Calculated properties

Crystal; Theory; Remark; Grain boundary energy [J/m2]
(30-31)[1-210] symmetric tilt grain boundary in hcp Hf; RPBE; the same calculation in r2SCAN missed its lab check; 0.713
Σ83 (735)[11-2] symmetric tilt grain boundary in rock-salt ZrN; GGA-PBEsol; not checked against measurements; 2.554